## clean Rh(111), band of the antisymmetric Rh-N stretch of N bonded to two C and two Rh (mixed with the skeletal bend at N bonded to two C and two Rh; one mode per cell) at the reacting site after the step SiMe3(NMe2) → SiMe3* + NMe2*, cell covering 1.0 square nanometres
r2SCAN+rVV10 results
remark: such values missed their lab check in r2SCAN+rVV10; the product may have lower forms
harmonic normal-mode frequency: 426 cm^-1
harmonic wavenumber ν̃ of the deuterated analogue (D instead of H): 384 cm^-1

## monoclinic ZrO2 (P21/c), Ga on Zr's site next to N on O's site, charge +3, at a 3-fold site of O, C1 symmetry, local vibrational mode: the 2nd highest of 2, mainly a stretch of O-N
HSE06 at r2SCAN's lattice results
remark: its lab check passed, but had no case like this
mode frequency (harmonic): 1095 cm^-1

## clean Ru(0001), band of the antisymmetric C-H stretch of CH3 bonded to C (3 modes per cell) at the reacting site after the step AlMe2(OiPr) → AlMe(OiPr)* + Me*, cell covering 1.0 square nanometres
rev-vdW-DF2 results
remark: such values missed their lab check in r2SCAN+rVV10; the product may have lower forms
ω<sub>harm</sub> (intensity-weighted mean): 3020 cm^-1

## bare GaN(10-10), gain peak (mostly the antisymmetric C-H stretch of CH3 bonded to Si) in the infrared difference spectrum (after less before, reacting groups only, field normal to the surface, 20 cm-1 line width) of the step SiMe3(NMe2) → SiMe3* + NMe2*, 1.0 nm² cell
r2SCAN+rVV10 results
remark: the product may have lower forms
harmonic normal-mode frequency: 3094 cm^-1

## SiO<sub>2</sub>(101) (α-cristobalite, 4.9 single silanols/nm²), loss peak (mostly the O-H stretch of OH bonded to Hf and Si) in the infrared difference spectrum (after less before, reacting groups only, field normal to the surface, 20 cm-1 line width) of the step O-HfCl(OH)2* + H2O → O-Hf(OH)3* + HCl (earlier: HfCl4 binds at O-H and loses Cl as HCl, then H2O replaces the grafted group's Cl with OH, releasing HCl (twice)), cell covering 1.6 square nanometres
r2SCAN+rVV10 results
remark: such values missed their lab check in r2SCAN+rVV10; the product may have lower forms
harmonic normal-mode frequency: 3680 cm^-1

## fully OH-passivated Si(111) (one group on each first-layer atom), band of the O-H stretch of OH bonded to Si (3 modes per cell) at the reacting site after the step O-H* + HfCl4 → O-HfCl3* + HCl, cell covering 1.2 square nanometres
r2SCAN+rVV10 results
remark: an idealized termination; the product may have lower forms
ω<sub>harm</sub> (intensity-weighted mean): 3772 cm^-1
ν<sub>anh</sub> (Morse estimate): 3583 cm^-1
harmonic wavenumber ν̃ of the deuterated analogue (D instead of H): 2747 cm^-1

## alpha-Al2O3 (R-3c), N on O's site next to a vacancy of O, charge 0, C1 symmetry, local vibrational mode: the only one
HSE06 at r2SCAN's lattice results
remark: its lab check passed, but had no case like this
mode frequency (harmonic): 929 cm^-1

## c-indium oxide, (N<sub>O</sub> + Al<sub>In</sub>) complex, charge 0, C1 symmetry, local vibrational mode: the highest of 3
RPBE at r2SCAN's lattice results
remark: its lab check passed, but had no case like this; may lie within the host's longitudinal optical band
mode frequency (harmonic): 637 cm^-1

## C (Fd-3m), As on C's site next to interstitial C, charge +2, C1 but nearly Cs symmetry, local vibrational mode: the 2nd highest of 3 found about its light atoms
PBEsol at r2SCAN's lattice results
mode frequency (harmonic): 1630 cm^-1

## saturated GaAs(110) with one Ga–OH bond per topmost Ga and one As–H bond per topmost As, band of the bend of OH bonded to Ga (mixed with the rock of CH3 bonded to Si; the lower in wavenumber of 2 such; 2 modes per cell) at the reacting site after the step O-H* + SiMe3(NMe2) → O-SiMe3* + HNMe2, cell covering 1.4 square nanometres
r2SCAN+rVV10 results
remark: the product may have lower forms
ω<sub>harm</sub> (intensity-weighted mean): 835 cm^-1

## Ir(111), with a quarter layer of O in fcc hollows (2×2), band of the wag of CH2 bonded to C and Ir (one mode per cell) at the reacting site after the step Pt(MeCp)Me3 → C9H15Pt* + H* (Pt(MeCp)Me3 dissociates at a C-H bond of the ring's methyl), cell covering 1.0 square nanometres
rev-vdW-DF2 results
remark: such values missed their lab check in r2SCAN+rVV10; the product may have lower forms
harmonic normal-mode frequency: 1091 cm^-1

## clean Mo(110), band of the N-C stretch of CH2 bonded to two Mo and N (mixed with the N-C stretch of CH3 bonded to N; one mode per cell) at the reacting site after the step NMe2* → MeN=CH2* + H* (earlier: NMe2 is adsorbed alone), cell covering 1.1 square nanometres
r2SCAN+rVV10 results
remark: such values missed their lab check in r2SCAN+rVV10; the product may have lower forms
harmonic normal-mode frequency: 885 cm^-1